* lithium aluminum titanium oxide (LiAlTi$_{2}$O$_{6}$) (space group Pmm2): GGA-PBE (remark: doubtful: the cells may differ in a second way, such as a distortion that only some of them made, so their differences needn't come from the stated change) nearest-neighbor distance averaged over all atoms 1.797 angstrom, ⟨d$_{NN}$⟩ (Ti site, 5-fold coordination) 2.120 angstrom
* AlTiGeN (space group P$\bar{6}$m2), -3% biaxial strain in the (0001) plane, other dimensions held: rev-vdW-DF2 nearest-neighbor distance averaged over all atoms 2.360 angstrom, distance from aluminum to the closest atom in its first coordination shell 2.791 angstrom, distance from Al to its farthest first-shell neighbor 2.977 angstrom
* lead zirconium titanium oxide (Pb$_{3}$ZrTi$_{2}$O$_{9}$) (space group Cmm2), +3.6% uniaxial strain along [010], other dimensions held: GGA-PBE nearest-neighbor distance averaged over all atoms 2.027 angstrom, distance from oxygen to the closest atom in its first coordination shell 1.731 angstrom, distance from O to its farthest first-shell neighbor 2.133 angstrom
* niobium tantalum carbide (NbTaC$_{2}$) (space group P4/mmm), on the lattice of VTaC2: GGA-PBE nearest-neighbor distance averaged over all atoms 2.167 angstrom, ⟨d$_{NN}$⟩ (Nb site, 6-fold coordination) 2.173 angstrom
* Li$_{4}$Cl$_{3}$Br (space group C2/m), +2.4% biaxial strain in the (010) plane, other dimensions held: GGA-PBEsol nearest-neighbor distance averaged over all atoms 2.563 angstrom, distance from lithium to the closest atom in its first coordination shell 2.534 angstrom, distance from Li to its farthest first-shell neighbor 2.712 angstrom
* molybdenum vanadium selenide (MoVSe$_{4}$) (space group P$\bar{6}$m2), on the lattice of MoVS4: rev-vdW-DF2 nearest-neighbor distance averaged over all atoms 2.467 angstrom, ⟨d$_{NN}$⟩ (Se site, 3-fold coordination) 2.467 angstrom
* Al4P3Sb (space group Cm), +2.4% shear strain between [010] and [001]: r²SCAN nearest-neighbor distance averaged over all atoms 2.398 angstrom, distance from antimony to the closest atom in its first coordination shell 2.573 angstrom, distance from Sb to its farthest first-shell neighbor 2.630 angstrom
* AgMgAuSn (space group F-43m), on the lattice of LiMgAuSn: GGA-PBEsol nearest-neighbor distance averaged over all atoms 2.857 angstrom, ⟨d$_{NN}$⟩ (Ag site, 8-fold coordination) 2.857 angstrom